Calculated properties

According to HSE06 with independent particles, at 589 nm, Al2ZnGeN4 (I-42m) (wavelength: 589) has a n at 589 nm (HSE06, for ħω < direct Eg) of 2.14 and a birefringence Δn at 589 nm from the HSE06 band structure (for a photon energy below the direct gap) of 0.008.